- Ag2AlBa (P6_3/mmc): GGA-PBEsol formation energy from the elements -0.25 eV atom⁻¹
- AlCrCu (P4/nmm): WC (remark: doubtful: it includes the strain energy of another functional's geometry) formation energy from the elements -0.17 eV atom⁻¹
- ZrSiP2 (Pm): PET-OMat-S (machine-learned potential) formation energy from the elements -0.76 eV atom⁻¹
- Ag2ClBr (Fmm2): GGA-PBEsol formation energy from the elements -0.38 eV atom⁻¹
- NbO5V (P2_1/m): rev-vdW-DF2 formation energy from the elements -2.59 eV atom⁻¹
- Au3Cu (Pmmm): PET-MAD-S 1.6 (machine-learned potential) formation energy from the elements -0.03 eV atom⁻¹ [measured: Au3Cu (phase not stated): formation enthalpy = -16.1 kJ/mol (298 K)]
- Ga3InSe4 (Pm-3m): r2SCAN meta-GGA formation energy from the elements -0.42 eV atom⁻¹
- BaPdSe2 (Cmcm): WC formation energy from the elements -1.24 eV atom⁻¹
- Cu2Sb3 (R-3c): GGA-PBEsol formation energy from the elements 0.06 eV atom⁻¹
- Al2GaMn (P4_2/mnm): r2SCAN meta-GGA (remark: doubtful: it includes the strain energy of another functional's geometry) formation energy from the elements -0.15 eV atom⁻¹
- mercuric selenide (Pmn2_1): r2SCAN meta-GGA formation energy from the elements -0.18 eV atom⁻¹ [measured: HgSe (F-43m): formation enthalpy = -0.224 eV/atom]
- MoNbSe6W (Cm): rVV10 formation energy from the elements -0.61 eV atom⁻¹